Within r2SCAN, Zr₄Si₄As₂SeS in P4mm is found to have a shear modulus G of 80 GPa and a Young's modulus of 198 GPa.